Simulation summary

An F atom (bonded to Mo, and to Al of the surface) of intact adsorbed MoF6 on amorphous Al₂O₃ with 7.2 F atoms/nm² (θ = 0.90 nm⁻²) was studied in HSE06 ΔSCF on r2SCAN+rVV10 geometries (remark: its lab check passed, but had no case like this; one small patch, and a learned potential made the glass; the surface is metastable, as it has a lower form; at best metastable, as a reacted form is lower; less sure, as electrons probably drifted into a level that the hole pulls down), where its F 1s XPS binding energy referred to the vacuum level of the surface before adsorption and calibrated to a single measured peak equals 693.91 eV.
A surface F atom (bonded to Hf; 0.5 Å below the adsorbate-free surface's top heavy atom) beside intact adsorbed iPrOH on fluorinated m-HfO₂(1̄11) at a coverage of 18.3 F atoms nm⁻² (θ = 0.76 nm⁻²) was studied in PBEsol ΔSCF on r2SCAN+rVV10 geometries (remark: its lab check passed, but had no case like this; the surface is metastable, as it has a lower form; a bond of the surface opens), where its F 1s XPS binding energy referred to the vacuum level of the surface before adsorption and calibrated to a single measured peak equals 691.07 eV.
An F atom (in C4F5; bonded to C; F-C 1.36 Å) of reacted hexafluorobutadiene (split into C4F5 (on Si) and F (on Si)) on Si(100)-(2×1) with two H atoms per dimer, one at each end (θ = 0.85 nm⁻²) was studied in HSE06 ΔSCF on r2SCAN+rVV10 geometries (remark: its lab check passed, but had no case like this; other products may be lower), where its F 1s XPS binding energy referred to the vacuum level of the surface before adsorption and calibrated to a single measured peak equals 691.78 eV.
An F atom (bonded to Si of the surface) of reacted F2 (split into F (on Si) and FHO (with OH from the slab, with no bond to the surface)) on a-SiO₂ (4.1 OH/nm²) (θ = 0.69 nm⁻²) was studied in r2SCAN ΔSCF on r2SCAN+rVV10 geometries (remark: its lab check passed, but had no case like this; one small patch, and a learned potential made the glass; the surface is metastable, as it has a lower form; other products may be lower), where its F 1s XPS binding energy referred to the vacuum level of the surface before adsorption and calibrated to a single measured peak equals 692.44 eV.